Crystal & Symmetry & System & Method & Remark & Result \\
\hline
BaSi6ON8 & #44 & - & G0W0 from r2SCAN & - & theoretical Eg,dir − Eg (G0W0, no excitonic effects) 0.09 eV \\
Sc2ZrN3 & Immm & interstitial N & r²SCAN & - & Eb of one added N atom -3.13 eV; change in cell volume induced by one extra nitrogen atom 10.0 Å3; difference in total cell magnetic moment (with minus without one interstitial N atom) 0.00 μ_B \\
half-Heusler YPdSb & - & - & r2SCAN+rVV10 & - & formation energy -1.24 eV/atom \\
Zr6Co23 & Fm-3m & - & r²SCAN & - & total magnetic moment per atom 1.15 Bohr magnetons per atom \\
CaNi7Ge12O32 & #8 & - & r2SCAN+U & - & modulus of rigidity (G) 67 GPa; E 177 GPa \\
Ta2Nb2Ru & #139 & - & r²SCAN & - & formation energy -0.25 eV/atom \\
perovskite SrSnO3 & #62 & (010) slab & r2SCAN+rVV10 & - & surface energy per unit area 1.52 J/m² \\
Ba(PF6)2 & #115 & - & r2SCAN+rVV10 & - & total magnetic moment per atom 0.00 Bohr magnetons per atom \\
Sr5Ge2N6 & #15 & - & r2SCAN+rVV10 & - & mean atomic volume 17.3 Å³/atom \\
SrGaSn & P63/mmc & (10-14) surface & r²SCAN & on (10−14), with the saddle 0.40 eV below the gas & kinetic barrier to dissociative adsorption of H2O gas with the r2SCAN meta-GGA 0.00 eV \\
Ti4V3Mn5 & #38 & (101) slab & r²SCAN & - & surface energy per unit area 2.42 J/m² \\
Nb3AlC & #63 & H_i & r²SCAN & - & Eb of one added H atom 0.35 eV; change in cell volume induced by one extra hydrogen atom 1.3 Å3; difference in total cell magnetic moment (with minus without one interstitial H atom) 0.00 μ_B \\
Ti3Ge2 & #127 & (201) slab & r²SCAN & - & surface energy per unit area 1.80 J/m² \\
Ba3CoN3 & #176 & (10-12) slab & r²SCAN & - & electron work function 1.83 eV \\
Cd3PCl3 & P-3m1 & - & r2SCAN+rVV10 & - & bulk modulus B0 42 GPa \\
Cs3Sb2I9 & P-3m1 & - & r2SCAN+rVV10 & - & modulus of rigidity (G) 7 GPa; E 19 GPa \\